Simulation summary

Within r2SCAN-D4//ωB97X-D3(BJ), the gas-phase dissociative ionization e⁻ + Hacnac → CH3NHC(CH3)CHCO⁺ + CH3 + 2 e⁻ (parent molecule: 4-methylamino-3-penten-2-one) is found to have a thermochemical onset at 0 K of 8.93 eV.